First-principles data

DFT (PBEsol) predicts that a sheet of NiO has an electronic density of states near the Fermi level (within about 0.4 eV) of 0.910 states/eV per atom, a near-E<sub>F</sub> spin polarization of -40.12 %, a maximum phonon frequency at Γ (simulation cell) of 597.8 cm⁻¹ and a largest on-site spin moment of 0.852 μB.

DFT (PBE) predicts that WV<sub>2</sub>C<sub>3</sub> (P-62c) has an electronic density of states near the Fermi level (within about 0.4 eV) of 0.768 states/eV per atom.

PBE+D3(BJ) gives Na<sub>6</sub>Se<sub>5</sub>O (P31m) (in the unit cell of Na<sub>6</sub>S<sub>5</sub>O) (remark: doubtful) an electronic density of states near the Fermi level (within about 0.4 eV) of 0.247 states/eV per atom.

r2SCAN meta-GGA predicts that In<sub>2</sub>Eu<sub>3</sub>O<sub>5</sub>F<sub>2</sub> (I4/mmm) (remark: doubtful) has an electronic density of states near the Fermi level (within about 0.4 eV) of 0.214 states/eV per atom and a near-E<sub>F</sub> spin polarization of 86.88 %.

AM05 predicts that Ga<sub>4</sub>K<sub>4</sub>SSe<sub>7</sub> (P3m1) (at 2 GPa) has an electronic density of states near the Fermi level (within about 0.4 eV) of 0.823 states/eV per atom.

DFT (PBEsol) predicts that InCuO (C2/c) (at 10 GPa) (remark: doubtful: the average over energy may be far from the value at the Fermi level itself, and can even change the other way) has an electronic density of states near the Fermi level (within about 0.4 eV) of 0.199 states/eV per atom.

DFT (PBEsol) predicts that W<sub>4</sub>Ta<sub>2</sub>CN<sub>5</sub> (P3m1) has an electronic density of states near the Fermi level (within about 0.4 eV) of 0.356 states/eV per atom.

DFT (PBEsol) gives CSi<sub>2</sub> (Cm) an electronic density of states near the Fermi level (within about 0.4 eV) of 0.167 states/eV per atom.